r2SCAN run on O dangling bond (backed by one Si) with added OH near the interface of SiO2 on the polar faces of 4H-SiC, depth 3.3 Å from interface 1 into amorphous SiO₂, 4H-SiC Si face (0001) (remark: one site in one model; the site was built around H, so may be tight; a lower structure may be missing; not checked against measurements) finished: passivation reaction energy (negative if exothermic) exchanging atoms with O2 molecules and H2 molecules (Fermi level at mid-gap of 4H-SiC) = -1.01 eV, passivation energy ΔE_pass with H₂O as precursor and 1/2 H₂ as by-product (negative = exothermic), EF at midgap of 4H-SiC = 1.48 eV